crystal  space group  system  method  remark  result
Al$_5$As$_4$Sb  No. 82  uniaxial ε_[001] = +2.25%, ε$_⊥$ = 0  vdW-DF2  -  directional harmonic mean hole mass ⟨1/m$_h$*⟩⁻¹ 0.149 m_e; strain energy E$_s$ 3.346 meV per atom; applied uniaxial stress (σ > 0 for tension) 1.892 GPa
In$_2$SeS  No. 160  -  PBEsol+D3  -  directional harmonic mean hole mass ⟨1/m$_h$*⟩⁻¹ 0.137 m_e; Hill-averaged shear modulus G$_H$ 17.46 GPa; E$_{Hill}$ 44.96 GPa; elastic tensor component C$_{11}$ 72.65 GPa; elastic tensor component C$_{12}$ 26.37 GPa
CO2  R-3c  at 0.5 GPa  rVV10  doubtful  directional harmonic mean hole mass ⟨1/m$_h$*⟩⁻¹ 4.309 m_e
KLiZn$_3$O$_4$  No. 8  -  DFT (PBEsol)  -  directional harmonic mean hole mass ⟨1/m$_h$*⟩⁻¹ 1.002 m_e
Ga$_4$Al$_2$P$_3$As$_3$  No. 6  uniaxial ε_[100] = +3.6%, ε$_⊥$ = 0  DFT (PBEsol)  -  directional harmonic mean hole mass ⟨1/m$_h$*⟩⁻¹ 0.153 m_e; strain energy E$_s$ 11.88 meV per atom; applied uniaxial stress (σ > 0 for tension) 4.918 GPa
Hf$_3$ZrS$_5$Se$_3$  No. 156  -  r2SCAN+D3(BJ)  -  directional harmonic mean hole mass ⟨1/m$_h$*⟩⁻¹ 0.277 m_e
LiHf$_2$N$_3$  No. 164  -  DFT (r2SCAN)  -  directional harmonic mean hole mass ⟨1/m$_h$*⟩⁻¹ 0.770 m_e
S2As2O9  P21/c  at 1 GPa  rVV10  doubtful  directional harmonic mean hole mass ⟨1/m$_h$*⟩⁻¹ 2.211 m_e
Ga$_3$AlSe$_2$S$_2$  No. 156  under uniaxial strain of +2.4% in the [1-100] direction  rev-vdW-DF2  -  directional harmonic mean hole mass ⟨1/m$_h$*⟩⁻¹ 0.341 m_e; strain energy E$_s$ 3.573 meV per atom; applied uniaxial stress (σ > 0 for tension) 2.120 GPa
C$_6$H$_8$B$_2$O$_4$  No. 2  +2.4% equibiaxial strain in (010), other strain components zero  mTASK  doubtful  directional harmonic mean hole mass ⟨1/m$_h$*⟩⁻¹ 2.160 m_e
Li$_2$SrCaMg$_2$Si$_2$N$_6$  No. 5  -  DFT (PBEsol)  -  directional harmonic mean hole mass ⟨1/m$_h$*⟩⁻¹ 1.325 m_e
Cd$_6$S$_2$SeTe$_3$  No. 8  (001) biaxial strain, ε = +2%  MS2  -  directional harmonic mean hole mass ⟨1/m$_h$*⟩⁻¹ 0.225 m_e; strain energy E$_s$ 3.517 meV per atom; average in-plane stress (tensile positive) 1.018 GPa
AgC$_2$N$_3$  No. 63  under uniaxial strain of +2% in the [001] direction  TASK  doubtful  directional harmonic mean hole mass ⟨1/m$_h$*⟩⁻¹ 1.071 m_e
Ca$_2$Pb$_4$Se$_3$S$_3$  No. 10  -  DFT (PBEsol)  -  directional harmonic mean hole mass ⟨1/m$_h$*⟩⁻¹ 0.216 m_e; Hill-averaged shear modulus G$_H$ 31.52 GPa; E$_{Hill}$ 79.71 GPa; ν (Hill average) 0.265; speed of sound (longitudinal, polycrystalline) 3.874 km s⁻¹
C$_{14}$H$_{18}$Br$_2$At$_2$N$_2$  No. 2  external pressure of 1.5 GPa  DFT (r2SCAN)  doubtful  directional harmonic mean hole mass ⟨1/m$_h$*⟩⁻¹ 1.749 m_e
YInCl$_6$  No. 15  -  r2SCAN+D3(BJ)  doubtful  directional harmonic mean hole mass ⟨1/m$_h$*⟩⁻¹ 2.058 m_e
Ga$_4$Se$_3$S  No. 186  external pressure of 3 GPa  r2SCAN+D3(BJ)  -  directional harmonic mean hole mass ⟨1/m$_h$*⟩⁻¹ 0.294 m_e
X2-Y$_2$SiO$_5$  -  (010) biaxial strain, ε = +1%  DFT (r2SCAN)  doubtful  directional harmonic mean hole mass ⟨1/m$_h$*⟩⁻¹ 2.038 m_e
PbCd2SSe2  Cm  -  DFT (r2SCAN)  doubtful  directional harmonic mean hole mass ⟨1/m$_h$*⟩⁻¹ 0.980 m_e
Sr$_2$ZrSnO$_6$  No. 12  -  SOGGA11  doubtful  directional harmonic mean hole mass ⟨1/m$_h$*⟩⁻¹ 2.144 m_e
YLu$_2$NbO$_7$  No. 63  fixed LaLu$_2$NbO$_7$ cell  DFT (r2SCAN)  -  directional harmonic mean hole mass ⟨1/m$_h$*⟩⁻¹ 1.912 m_e
C$_{16}$H$_6$Cl$_2$N$_4$  No. 14  external pressure of 1 GPa  mBEEF  doubtful: the cell may not be fully relaxed  directional harmonic mean hole mass ⟨1/m$_h$*⟩⁻¹ 2.744 m_e
Sn3Br4I2  P-3m1  +1% biaxial strain in the (0001) plane  DFT (r2SCAN)  doubtful  directional harmonic mean hole mass ⟨1/m$_h$*⟩⁻¹ 1.094 m_e
LiBi$_4$Sb$_3$O$_{14}$  No. 15  -  r2SCAN+D3(BJ)  doubtful  directional harmonic mean hole mass ⟨1/m$_h$*⟩⁻¹ 3.880 m_e